DFT results

| formula | symmetry | case | theory | result |
|---|---|---|---|---|
| HfTe | P-3m1 | non-spin-polarized | r2SCAN+rVV10 | calculated bandgap energy 0.00 eV |
| RuCo | Pmma | - | r2SCAN meta-GGA | formation energy from the elements 0.18 eV/atom |